DFT results

DFT (PBEsol) predicts that orthorhombic AlAs₃BGa (C222₁) (remark: doubtful) has a ⟨ε_∞⟩ of 12.28, a directionally averaged lattice thermal conductivity κ_L at 300 K of 32.06 W/(m K), an average lattice thermal conductivity of the isotopically pure crystal at 300 K of 32.63 W/(m K) and a direction-averaged n(0) of 3.504.